| crystal | system | functional | remark | result |
|---|---|---|---|---|
| reaction IrCl(CO)3* → Ir(CO)3* + Cl* on Si-terminated IrSi(011) (axes b < a < c) precovered with 7.6 Cl per nm² | simulation cell of 1.57 nm² in the surface plane | harmonic transition-state theory on rev-vdW-DF2 | this method missed its lab check on clean surfaces' barriers; a bond is so stretched that an adsorbate may be little more than its pieces; the layer rearranges into a higher form than its reference, and a lower one may exist; an adsorbed state may be short-lived; it may split as it lands; the barrier may be far too high, as the path may not begin at the reactant's lowest pose; may be too fast, as any rise to the separated fragments isn't counted | log10 of the forward rate constant in s⁻¹ at 200 °C 3.7; log10 of the forward rate constant in s⁻¹ at 300 °C 5.2; log10 of the forward rate constant in s⁻¹ at 400 °C 6.3 |
| bare TiN(100) | ordered monolayer of the sulfonic acid C4H10O3S (R-SO3H → RSO3* + ½ H2, R = butyl) | r2SCAN+rVV10 on rev-vdW-DF2 geometries | this kind of calculation missed its lab check | molecular areal density of lowest energy per molecule (candidates 3.2, 3.74 and 4.48) 3.20 molecules/nm² |